DFT results

According to HSE06, a neutral gold vacancy defect (VAu) in Sn2AuSb [R3m] (supercell size: 28 atoms) has a DOS within ~0.4 eV of E_F of 0.424 states/eV per atom.
At the r2SCAN-L level, Pb substituting for Cu in Cu2Al3 [P-3m1] (1 in 12) shows a DOS within ~0.4 eV of E_F of 0.287 states/eV per atom.
According to HSE06, a cadmium-for-zinc substitution (CdZn) in ZnSc3N2 [P6_3/mmc] (1 of 8 replaced) has a DOS within ~0.4 eV of E_F of 0.343 states/eV per atom.
At the r2SCAN level, a gallium-for-tin substitution (GaSn) (8-fold site) in Sn3Rh5 [Cmmm] (1 of 12 replaced) shows a DOS within ~0.4 eV of E_F of 0.540 states/eV per atom.